Simulation summary

[r2SCAN] Mg5Sc3 (space group I4/mmm), (100) surface, 10.0 Å film: mean nearest-neighbor separation = 3.071 Å, slab thickness between the outermost nuclei = 8.362 Å, minimum distance between any two atoms = 3.051 Å
[PBEsol] monoclinic Ir₃Rh (space group #12), neutral Ir_Rh, periodic cell with 32 atoms: density of electronic states g(E) within roughly 0.4 eV on either side of the Fermi level = 1.004 states/eV per atom
[r2SCAN] YB6 (space group Pm-3m), Ta substituting for Y, 1 in 4: density of electronic states g(E) within roughly 0.4 eV on either side of the Fermi level = 0.162 states/eV per atom
[PET-OMat-S (machine-learned potential)] orthorhombic HfZr₅FeNi (space group #42): mean atomic volume = 19.4 Å³/atom
[r²SCAN-L] SrNi2Zn3 (space group P6/mmm): mean atomic volume = 16.6 Å³/atom
[r²SCAN+rVV10] La2Ni4AgP3 (space group P-4m2), neutral Ag-on-Ni antisite (site 1 of 3), 30-atom cell, from the pure elements: ΔE_f = 1.15 eV
[PET-OMAD-S (machine-learned potential)] La3Pt4Cd4 (space group Immm): formation energy per atom = -0.75 eV/atom
[r2SCAN] rhombohedral MnBi₂GeS₆ (space group #146), Sb_Bi (site 1 of 2), substituted fraction x = 1/6 (remark: not the ground state; doubtful): calculated E_LUMO − E_HOMO = 0.609 eV
[N12] hexagonal manganese (Mn) (space group #194), neutral V_Mn (site 2 of 2), periodic cell with 36 atoms: density of electronic states g(E) within roughly 0.4 eV on either side of the Fermi level = 1.490 states/eV per atom
[HISS] orthorhombic strontium zirconium selenide (SrZrSe₃) (space group #62), (010) surface plane, 5.9 Å thick film: calculated lowest direct bandgap = 2.664 eV
[r²SCAN+SOC] trigonal MgY₂Rh₃ (space group #164), (101̄0) surface plane, 12.1 Å thick film (remark: doubtful): density of electronic states g(E) within roughly 0.2 eV on either side of the Fermi level = 0.359 states/eV per atom
[MS2] cubic TaRhNi₄ (space group #216), neutral Ta_Ni, vs. pure elements, 24 atoms/cell (remark: doubtful: it includes the strain energy of another functional's geometry): ΔE_f = 0.25 eV
[MACE-MPA-0 (machine-learned potential)] hexagonal PdNi₅ (space group #187): formation energy per atom = 0.08 eV/atom
[r²SCAN+D3(BJ)] ordered InSe₀.₇₅S₀.₂₅, freestanding sheet (remark: doubtful): electron affinity (EA) = 4.34 eV
[HISS] tetragonal Ta₃Ti₃In₂ (space group #107): calculated band gap = 0.00 eV
[r2SCAN] tetragonal PdNi₂Sn (space group #123), Ag_Pd, substituted fraction x = 1/8: unit cell dimension a = 3.867 Å, length of lattice vector c = 3.698 Å, average distance from the impurity site to the 12 nearest atoms = 2.713 Å, volume change per atom = 0.529 %
[PBEsol] CaNiAl, film with its surfaces parallel to the (010) planes, ca. 8 Å thick, in the ordered crystal's own setting: workfunction = 3.10 eV
[HSE06] tetragonal NbRhAl₂ (space group #123), (110) surface plane, 4.1 Å thick film: density of electronic states g(E) within roughly 0.2 eV on either side of the Fermi level = 0.337 states/eV per atom
[r²SCAN+SOC] tetragonal Y₂SiS (space group #141), (110) surface plane, 9.9 Å thick film: density of electronic states g(E) within roughly 0.2 eV on either side of the Fermi level = 0.422 states/eV per atom
[r2SCAN] orthorhombic W₂Mo₂CrC₅ (space group #38), B_C (site 4 of 5), substituted fraction x = 1/25: density of electronic states g(E) within roughly 0.4 eV on either side of the Fermi level = 0.244 states/eV per atom
[AK13] orthorhombic CdHg₂Te₃ (space group #36): conduction-band effective mass = 0.05 m_e
[LDA] Si4CSn2Ge (space group Cm) (remark: doubtful: the cell and its end members may not have kept one structure): mixing energy relative to Si₄CGe₃ and Si₄CSn₃ in the Cm structure = 143.4 meV per atom
[HSE06] tetragonal YCuOSe (space group #129): conduction-band effective mass = 0.26 m_e
[r2SCAN] monoclinic Hf₂NbWC₄ (space group #12), (010) surface plane, 6.3 Å thick film: workfunction = 3.67 eV
[LDA] RhNiCu4 (space group P4/mmm): density of electronic states g(E) within roughly 0.2 eV on either side of the Fermi level = 0.844 states/eV per atom, G_H = 75.27 GPa, VRH-averaged elastic modulus E = 203.2 GPa, elastic stiffness constant C11 = 326.2 GPa, elastic stiffness constant C12 = 156.7 GPa, elastic stiffness constant C13 = 204.5 GPa
[HSE06] rhombohedral NiGaO₃ (space group #148), (100) surface plane, 8.2 Å thick film: electron affinity (EA) = 7.16 eV
[rMS-RPBEl] rhombohedral La₄Ti₃O₁₂ (space group #148), Ta_Ti (site 2 of 2), substituted fraction x = 1/6 (remark: doubtful: it includes the strain energy of another functional's geometry): substitution energy E_sub = 1.63 eV
[LDA] RuRh2NiAl4 (space group P4mm): density of electronic states g(E) within roughly 0.2 eV on either side of the Fermi level = 0.275 states/eV per atom
[HSE06] cubic V₆RuPd (space group #200), neutral v_Ru, vs. pure elements, 32 atoms/cell (remark: doubtful: it includes the strain energy of another functional's geometry): ΔE_f = 5.29 eV
[HSE06] L12 Pt₃In (space group #221), Cu_In, substituted fraction x = 1/8: density of electronic states g(E) within roughly 0.4 eV on either side of the Fermi level = 0.601 states/eV per atom
[r²SCAN+D3(BJ)] monoclinic TiSnSSe₃ (space group #6), freestanding sheet, 2-layer: mean nearest-neighbor separation = 2.550 Å, thickness between the outermost atoms = 9.218 Å, mean spacing of neighbouring layers = 6.086 Å
[PBEsol] tetragonal FePt₃Ni₁₂ (space group #139), neutral V_Ni (next to 2 Fe, 8 Ni and 2 Pt), periodic cell with 32 atoms: density of electronic states g(E) within roughly 0.4 eV on either side of the Fermi level = 1.358 states/eV per atom, electron spin polarization in an energy window around E_F = -46.73 %, total magnetization of the cell = 22.49 Bohr magnetons, maximum local spin moment = 2.978 Bohr magnetons